DFT results

crystal; system; theory; remark; quadrupole coupling C_Q of ¹⁷O [MHz]; field-gradient asymmetry η
InGaZnO₄ with an amorphous structure; O atom (bonded to 1 In, 1 Ga and 1 Zn at 1.82 to 2.05 Å), pristine, quenched model 5; r²SCAN; "such values missed their lab check; a learned potential made the glass"; 4.67; 0.87